First-principles data

the reaction NH3* → NH2* + H* on Ru(0001) precovered with 1.3 dmpd per nm², 1.59 nm² cell, dmpd: 2,4-dimethylpentadienyl by harmonic transition-state theory on rev-vdW-DF2 (remark: this method missed its lab check on clean surfaces' barriers) → log10 k_fwd (s⁻¹) at 200 °C 3.5, log10 k_fwd (s⁻¹) at 300 °C 5.1, log10 k_fwd (s⁻¹) at 400 °C 6.3, log10 of the reverse rate constant in s⁻¹ at 300 °C, per site at unit coverages 2.0
surface reaction HCHO_ads → HCO_ads + H_ads on single-crystal Mo(111) by harmonic transition-state theory on optB88-vdW//rev-vdW-DF2 (remark: the same calculation in rev-vdW-DF2 missed its lab check on barriers) → log10 k_fwd (s⁻¹) at 200 °C 8.3, log10 k_fwd (s⁻¹) at 300 °C 9.2, log10 k_fwd (s⁻¹) at 400 °C 9.8, log10 of the reverse rate constant in s⁻¹ at 300 °C, per site at unit coverages 8.4, log10 of the fraction of gas-phase collisions with the surface that lead to reaction at 300 °C 0.0